First-principles data

[rev-vdW-DF2] reaction CH* → C* + H* on Si-terminated tetragonal WSi2(112) precovered with 12.1 O per nm², simulation cell of 1.24 nm² in the surface plane (remark: this method missed its lab check on clean surfaces' barriers; the surface itself rearranges; the layer rearranges into a higher form than its reference, and a lower one may exist; may include a further rebuilding of the surface): ETS − EIS, with the adsorbed reactant as initial state = 0.90 eV, Ea of the reverse step, with the products adsorbed apart as the reference = 0.21 eV, TS energy shift, covered minus clean surface, gas-referenced = -0.12 eV
[rev-vdW-DF2] the reaction AlH(N(CH3)2)* → Al(N(CH3)2)* + H* on Al/Cu-terminated θ-CuAl2(101) (remark: this method missed its lab check): ETS − EIS, with the adsorbed reactant as initial state = 0.63 eV
[r2SCAN+rVV10//rev-vdW-DF2] the reaction SiH3N(CH3)2* → N(CH3)2* + SiH3* on Co/Si-terminated CoSi(100) precovered with 3.4 CO per nm², 1.17 nm² cell (remark: the same calculation in rev-vdW-DF2 missed its lab check on clean surfaces' barriers; an adsorbed state may be short-lived; it may split as it lands; the energy of spin polarization is rev-vdW-DF2's; only an estimate, as no saddle converged; the slab's lower magnetic state isn't used): ETS − EIS, with the adsorbed reactant as initial state = 1.31 eV
[RPBE//rev-vdW-DF2] reaction SiCl4* → SiCl3* + Cl* on Si-terminated tetragonal MoSi2(112) precovered with 3.6 (Cp) per nm², simulation cell of 1.65 nm² in the surface plane (remark: the barrier may be too high, as the path starts above the reactants' lowest state; the layer rearranges into a higher form than its reference, and a lower one may exist; the search may have missed a lower arrangement of the layer; the saddle is mainly another motion than the bond's breaking; the reactant is unbound in this method, so this means little): ETS − EIS, with the adsorbed reactant as initial state = 4.30 eV